Computed values

Task: estimate the r²SCAN result for the (011) surface of PrNb3O9 (space group Pna21).
Answer: γ_surf 1.1 J/m2

Q: What does G0W0@r2SCAN (with r2SCAN's spin-orbit coupling added) give for KBiSe2 (space group C2/c)?
A: The calculated min. direct gap (G0W0, incl. SOC) is 1.23 eV and the calculated ΔEg (direct minus fundamental, SOC-corrected G0W0) is 0.00 eV.

Q: What does r2SCAN+rVV10 give for InMo3O6 (space group P21/m)?
A: The density is 5.88 g/cm³, the cohesive energy (E_coh) is 5.59 eV/atom and the N(EF) is 0.185 per eV per atom.

Task: estimate the RPBE result for the (0001) surface of Na2Pd2In (space group P-3m1) (remark: relaxed again to a volume 11% larger than its try's).
Answer: energy of oxygen adsorption with the revised Perdew–Burke–Ernzerhof (RPBE) functional 0.36 eV, RPBE Ead(CO) -0.85 eV and RPBE adsorption energy of O relative to that of CO 1.21 eV

Task: estimate the derived from HSE06, and from the study of self-trapping (r2SCAN, with the carrier's self-interaction removed), with any spin-orbit correction result for Dy10TiSi9O34 (space group Cm) (remark: 4f levels left out).
Answer: calculated Eg (incl. any SOC shift) − STH level depth 1.87 eV

Task: estimate the r²SCAN result for Hf3NbCo8 (space group R3m).
Answer: elongation of the Wulff shape 1, degree of flatness of the equilibrium particle shape 1, Wulff-shape surface energy Σγ_hkl A_hkl/ΣA_hkl 2.57 J/m2, E_f of a 5 nm nanoparticle 0.059 eV/atom and sphericity of the Wulff shape 0.98

Task: estimate the r2SCAN+rVV10 result for the (130) surface of CsCuSc2Se4 (space group Cmcm) (another cut).
Answer: γ_surf 0.5 J/m2

Task: estimate the r²SCAN result for Sc2CoNi2Si (space group Amm2).
Answer: density 5.98 g/cm³, energy relative to the most stable decomposition products 9 meV per atom, cohesive energy (E_coh) 5.10 eV/atom and N(EF) 0.53 per eV per atom

Task: estimate the HSE result for Tb3H5Se2 (space group P63/mmc) (remark: 4f levels left out).
Answer: calculated minimum vertical gap between the valence and conduction bands 2.22 eV and calculated band gap in the presence of spin-orbit coupling 1.67 eV

Task: estimate the r²SCAN result for MnAs2 (space group Pa-3) (elements: metals).
Answer: lowest antisite pair formation energy 1.64 eV

Q: What does RPBE give for the (211) surface of MnFe6Si (space group Pm-3)?
A: The RPBE molecular adsorption energy of N2 is -0.23 eV.

Task: estimate the r²SCAN result for Li17MnTiTa17O36 (space group Cm).
Answer: density 9.38 g/cm³, energy relative to the most stable decomposition products 19 meV per atom and cohesive energy (E_coh) 6.35 eV/atom

Q: What does HSE give for ScCrO4 (space group I41/amd)?
A: The volume is 12 Å³/atom.

Q: What does r2SCAN+rVV10 give for the (001) surface of Ni2Mn2Th5N9 (space group Immm)?
A: The electron work function is 2.4 eV.

Task: estimate the HSE result for Zr4O6(OH)4·H2O (space group Cc).
Answer: calculated minimum vertical gap between the valence and conduction bands 5.35 eV

Q: What does r²SCAN give for Na3Mg2SbO6 (space group C2/m)?
A: The compression modulus is 107 GPa.